Compound	Symmetry	Functional	Result
C21H15BrO	Cc	HSE06	computed min. direct gap 2.92 eV; computed band gap including spin-orbit coupling 2.90 eV
SrGa2Br4	C2/m	r2SCAN+rVV10 shifted to the HSE06 gap	static index of refraction (electronic only) 2.21; electronic part of the relative permittivity (ε_el) 4.87; index of refraction n for 589 nm light 2.37; double refraction at long wavelengths 0.248; double refraction for 589 nm light 0.396; V-number 8.5
Ga2SeO6	P42/mnm	r2SCAN	formation enthalpy -1.37 eV/atom
ordered Ba1.5Ca0.5ReN3	P-3m1	r2SCAN	Ba 5p orbital occupancy per atom 6.0; VBM-referenced center of mass of the occupied Ba 5p partial DOS -12.60 eV; Re 5d orbital occupancy per atom 4.7; VBM-referenced center of mass of the occupied Re 5d partial DOS -3.51 eV; N 2p orbital occupancy per atom 4.3; VBM-referenced center of mass of the occupied N 2p partial DOS -2.67 eV
KIn2Br3	I4/mmm	r2SCAN+rVV10	hull distance 50 meV per atom; atomization energy per atom 2.88 eV/atom; ρ_calc 4.01 g/cc
KEuO2	P63/mmc	HSE06	computed min. direct gap 3.59 eV
FrAs4O6I	P6/mmm	r2SCAN+rVV10	Fr-site V_zz -0.27 ×10²¹ V/m²; EFG asymmetry parameter η at the Fr site 0.00; As-site V_zz -24.1 ×10²¹ V/m²; EFG asymmetry parameter η at the As site 0.00; As quadrupolar coupling constant C_Q (absolute value) 181 MHz; highest As NQR frequency 90.5 MHz
C4H6CuN8	P21/c	r2SCAN+rVV10	second-order elastic constant C46 -2.1 GPa
Y12Fe6Sn	Im-3	r2SCAN	number of electrons per f.u. not assigned to any atom 0.79
Ba3HfV2O9	C2	r2SCAN+U	electron density-of-states effective mass 3.7 m₀; effective density of states in the conduction band at 300 K 1.8e+20 per cm³; energy separation to the next conduction band of the same spin 0.04 eV; hole effective mass m_h* 6.0 m₀; hole density-of-states effective mass 7.3 m₀; hole effective density of states (Nv) at 300 K 5e+20 per cm³
SrSb2	Pnma	r2SCAN+rVV10	400–700 nm absorption cross section per volume of a sphere in water in the small-particle limit 9.2 μm²/μm³; 700–1350 nm absorption cross section per volume of a sphere in water in the small-particle limit 2.9 μm²/μm³
C24H24B2O6	P-1	r2SCAN+rVV10	hole effective mass along b 1.8 m₀